Simulation summary

Formula; Space group; Case; Functional; Remark; Result
Ti2SiGe; Pm; -; PBEsol; -; density of states within about 0.4 eV of the Fermi energy 0.576 states/eV per atom
RuPt₄; I4/mmm; neutral Pt-on-Ru antisite defect, 25-atom cell; PW91; -; density of states within about 0.4 eV of the Fermi energy 1.346 states/eV per atom
Cu₂Al₃; P3̄m1; -; LDA; -; density of states within about 0.4 eV of the Fermi energy 0.291 states/eV per atom
MnV; Pm-3m; Ag substituting for V, 1 in 16; TPSS; -; density of states within about 0.4 eV of the Fermi energy 0.607 states/eV per atom
Bi₃Se₄; R3̄m; substitutional As on the Bi site (site 1 of 2), 1 in 12; PBE+D3(BJ); -; density of states within about 0.4 eV of the Fermi energy 0.337 states/eV per atom
KAu₄SnGe; Ima2; -; WC; -; density of states within about 0.4 eV of the Fermi energy 0.324 states/eV per atom
TaMoN; P4/nmm; C substituting for N, 1 in 8; r2SCAN; -; density of states within about 0.4 eV of the Fermi energy 0.247 states/eV per atom
Al₁₃Os₄; C2/m; -; WC; -; density of states within about 0.4 eV of the Fermi energy 0.253 states/eV per atom
Zr₄H₇O; P4̄3m; -; r2SCAN; doubtful; density of states within about 0.4 eV of the Fermi energy 0.285 states/eV per atom
VSi₂; P3₁12; substitutional Zn on the Si site, 1 in 18; r2SCAN+SOC; -; density of states within about 0.4 eV of the Fermi energy 0.420 states/eV per atom
CdZn; Pm3̄m; -; vdW-DF2; -; density of states within about 0.4 eV of the Fermi energy 0.341 states/eV per atom
D019 ZrNi₃; P6₃/mmc; substitutional Al on the Ni site, 1 in 18; PBEsol; -; density of states within about 0.4 eV of the Fermi energy 0.484 states/eV per atom
Nb₂W₂S₄Te₃Se; -; ultrathin sheet; PBE; doubtful; density of states within about 0.4 eV of the Fermi energy 0.511 states/eV per atom
TiSe2; -; sheet; r2SCAN; -; density of states within about 0.4 eV of the Fermi energy 0.188 states/eV per atom
Ga₂CO; P3m1; neutral interstitial Li, 36-atom cell; PBE+D3(BJ); -; density of states within about 0.4 eV of the Fermi energy 0.095 states/eV per atom
TaSe₂; -; neutral Ta monovacancy in a sheet, 36-atom cell; PBE; -; density of states within about 0.4 eV of the Fermi energy 0.433 states/eV per atom
Ca₂Sn; P6₃/mmc; -; PBE; -; density of states within about 0.4 eV of the Fermi energy 0.171 states/eV per atom
MgSc; P4/mmm; -; r2SCAN+rVV10; -; density of states within about 0.4 eV of the Fermi energy 0.985 states/eV per atom
Ru₂NbVO₈; Immm; -; r2SCAN; -; "density of states within about 0.4 eV of the Fermi energy 0.371 states/eV per atom; spin polarisation near the Fermi level -47.66 %; maximum spin magnetic moment on a single atom 0.883 Bohr magnetons"
CdSnS₃; R32; substitutional Hf on the Sn site, 1 in 6; PBEsol; doubtful; density of states within about 0.4 eV of the Fermi energy 0.025 states/eV per atom
fcc La; Fm3̄m; Cd at a substitutional site, 1 in 27; PBEsol; -; density of states within about 0.4 eV of the Fermi energy 1.561 states/eV per atom
SrCaAl₄Si₄; P2/m; -; r2SCAN; -; density of states within about 0.4 eV of the Fermi energy 0.093 states/eV per atom
Ge3C; C2/m; Sb substituting for Ge (4-fold site), 16.7% Sb; PBEsol; -; density of states within about 0.4 eV of the Fermi energy 0.170 states/eV per atom
Cr3Si; Pm-3n; neutral Cr-on-Si antisite, 32-atom cell; LDA; -; density of states within about 0.4 eV of the Fermi energy 0.782 states/eV per atom
B1 ScN; -; -; PBEsol; -; density of states within about 0.4 eV of the Fermi energy 0.039 states/eV per atom
MnSnO₃; R32; -; PW91; "not the ground state; doubtful"; "density of states within about 0.4 eV of the Fermi energy 0.126 states/eV per atom; spin polarisation near the Fermi level 67.26 %"
NbMoS₂Se₂; P3m1; neutral Se monovacancy (site 1 of 4), 36-atom cell; rev-vdW-DF2; -; density of states within about 0.4 eV of the Fermi energy 0.454 states/eV per atom
cubic Laves phase SrPd₂; Fd3̄m; neutral Sr monovacancy, 24-atom cell; LDA; -; density of states within about 0.4 eV of the Fermi energy 0.462 states/eV per atom
L10 NiPt; P4/mmm; neutral Pt vacancy, 32-atom cell; PBEsol; -; "density of states within about 0.4 eV of the Fermi energy 1.440 states/eV per atom; spin polarisation near the Fermi level -42.21 %; cell spin magnetic moment 17.11 Bohr magnetons; maximum spin magnetic moment on a single atom 0.811 Bohr magnetons"
Ge7C; P-43m; neutral C interstitial, 32-atom cell; MS2; -; density of states within about 0.4 eV of the Fermi energy 0.209 states/eV per atom
rock-salt HfN; Fm-3m; neutral N interstitial, 32-atom cell; LDA; -; density of states within about 0.4 eV of the Fermi energy 0.282 states/eV per atom
hcp Au; P63/mmc; (10-10) surface, 15.1 Å film; r2SCAN; -; density of states within about 0.4 eV of the Fermi energy 0.307 states/eV per atom